Simulation summary

Y<sub>2</sub>Pt<sub>3</sub>AlSi<sub>4</sub> [P-4m2, tetragonal], neutral Pt-on-Y antisite (Pt<sub>Y</sub>), 30-atom host supercell, chemical potentials taken from the elemental phases | HSE06 (remark: doubtful: it includes the strain energy of another functional's geometry) | energy of formation: 3.4 eV
Pb<sub>6</sub>SnSe<sub>7</sub> [C2/m, monoclinic], neutral Pb-on-Se antisite (Pb<sub>Se</sub>) (site 2 of 4), 42-atom host supercell, chemical potentials taken from the elemental phases | PBEsol | energy of formation: 2.7 eV
Sc<sub>6</sub>BSe<sub>5</sub> [C2/m, monoclinic], neutral Se vacancy (V<sub>Se</sub>) (site 3 of 3), 36-atom host supercell, chemical potentials taken from the elemental phases | PET-OMat-S (machine-learned potential) | energy of formation: 3.9 eV
ordered Hf<sub>0.375</sub>Zr<sub>0.625</sub>N [P-1, triclinic], neutral N vacancy (V<sub>N</sub>) (site 2 of 4), 32-atom host supercell, chemical potentials taken from the elemental phases | r2SCAN (remark: doubtful) | energy of formation: 3.5 eV
HfTa<sub>4</sub>Nb<sub>2</sub>C<sub>7</sub> [P-1, triclinic], neutral Hf-on-Nb antisite (Hf<sub>Nb</sub>), 28-atom host supercell, chemical potentials taken from the elemental phases | r²SCAN+SOC | energy of formation: -1.0 eV
Ca<sub>3</sub>Au<sub>2</sub>Zn<sub>2</sub>Sb<sub>4</sub> [P-3m1, trigonal], neutral Sb-on-Zn antisite (Sb<sub>Zn</sub>), 44-atom host supercell, chemical potentials taken from the elemental phases | PBEsol | energy of formation: 1.2 eV
Hf<sub>2</sub>TiV<sub>2</sub>Se<sub>10</sub> [P-3m1, trigonal], neutral vanadium-on-Hf antisite, 45-atom host supercell, chemical potentials taken from the elemental phases | MACE-MPA-0 (machine-learned potential) (remark: doubtful: it includes the strain energy of another functional's geometry) | energy of formation: 2.0 eV
BaPt<sub>2</sub>CuGa<sub>4</sub> [R-3m, rhombohedral], neutral O at an interstitial site (O<sub>i</sub>), 32-atom host supercell, chemical potentials taken from the elemental phases | LDA (remark: doubtful: it includes the strain energy of another functional's geometry) | energy of formation: -4.3 eV